a learned potential, at 300 K with vibrations, on a structure that the potential relaxed and DFT didn't gives Cs2AsF5 [No. 107] a mean atomic volume at T = 300 K from a machine-learned force field with lattice vibrations of 22.92 Å³/atom. a learned potential, at 300 K with vibrations, on a structure that the potential relaxed and DFT didn't predicts that Sn2MgF6 [No. 14] has a mean atomic volume at T = 300 K from a machine-learned force field with lattice vibrations of 18.92 Å³/atom. a learned potential, at 300 K with vibrations, on a structure that the potential relaxed and DFT didn't gives Rb5Mn6F17 [Immm] a mean atomic volume at T = 300 K from a machine-learned force field with lattice vibrations of 16.08 Å³/atom. a learned potential, at 300 K with vibrations, on a structure that the potential relaxed and DFT didn't predicts that HgTl2I4 [No. 4] has a mean atomic volume at T = 300 K from a machine-learned force field with lattice vibrations of 40.23 Å³/atom. a learned potential, at 300 K with vibrations, on a structure that the potential relaxed and DFT didn't gives LiTcO4 (lithium pertechnetate) [No. 227] a mean atomic volume at T = 300 K from a machine-learned force field with lattice vibrations of 13.47 Å³/atom.